AgBaSeF [P4/nmm], (100) surface plane, top layer AgBaSeF, then AgBaSeF by r2SCAN → displacement of surface silver atoms away from the middle of the slab -0.45 Å, displacement of surface barium atoms away from the middle of the slab -0.16 Å, displacement of surface selenium atoms away from the middle of the slab 0.09 Å, displacement of surface fluorine atoms away from the middle of the slab 0.06 Å
GaNaK2P2 [Ibam], (011) surface plane, top layer P, then K by r²SCAN+rVV10 → displacement of surface phosphorus atoms away from the middle of the slab -0.20 Å
AuYSi [P63/mmc], (0001) surface plane, top layer a half-occupied layer of Y, then AuSi by r2SCAN → displacement of surface yttrium atoms away from the middle of the slab -0.42 Å
Sn2Zr [Fddd], (001) surface plane, top layer Sn2Zr, then Sn2Zr by r2SCAN → displacement of surface zirconium atoms away from the middle of the slab -0.09 Å, displacement of surface tin atoms away from the middle of the slab 0.16 Å
AlYGeO5 [Pbam], (100) surface plane, top layer 2 O, then Ge, 2 O, Y and Al2O2 by r2SCAN → displacement of surface oxygen atoms away from the middle of the slab -0.16 Å
NdCuGe2 [Cmcm], (131) surface, ending in Cu over Ge by r2SCAN → displacement of surface copper atoms away from the middle of the slab -0.38 Å
BeSiAsP [I212121], (011) surface plane, top layer a half-occupied layer of As, then Be by r2SCAN → displacement of surface arsenic atoms away from the middle of the slab -0.13 Å